{"formula": "Ru(C₆H₆)(chd)* → Ru(cyclo[CCHCHCHCHCH])(chd)* + H* on Ru(101̄5) with 5.9 CO/nm² preadsorbed", "case": "1.69 nm² cell, chd: 1,3-cyclohexadiene", "xc": "harmonic transition-state theory on r2SCAN+rVV10//rev-vdW-DF2", "remark": "the same calculation in rev-vdW-DF2 missed its lab check on clean surfaces' barriers; any barrier to entering the layer is left out; may be too fast, as any rise to the separated fragments isn't counted", "log10 of the reaction probability per collision from the gas (300 °C, if the layer doesn't block it)": 0.0}
{"formula": "the reaction HCOOH* → COOH* + H* on Mo(321) precovered with 1.8 acac per nm²", "case": "1.67 nm² cell, acac: acetylacetonate", "xc": "harmonic transition-state theory on rev-vdW-DF2", "remark": "this method missed its lab check on clean surfaces' barriers; the layer has a lower arrangement that the search missed; any barrier to entering the layer is left out", "log10 of the reaction probability per collision from the gas (300 °C, if the layer doesn't block it)": 0.0}
{"formula": "reaction Zn(C2H5)2* → Zn(C2H5)* + C2H5* on Ir(111) precovered with 2.5 Me-amd per nm²", "case": "1.61 nm² cell, Me-amd: N,N'-dimethylacetamidinate", "xc": "harmonic transition-state theory on optB88-vdW//rev-vdW-DF2", "remark": "the same calculation in rev-vdW-DF2 missed its lab check on clean surfaces' barriers; the saddle is mainly another motion than the bond's breaking; may be too fast, as any rise to the separated fragments isn't counted", "log10 of the reaction probability per collision from the gas (300 °C, if the layer doesn't block it)": 0.0}